[GFN1-xTB (tight binding)] WSSe (Cm), -0.8% biaxial strain in the (100) plane: hole mass (harmonic mean over directions) = 0.773 m_e, energy relative to the unstrained cell = 1.576 meV/atom, mean in-plane stress, positive in tension = -1.796 GPa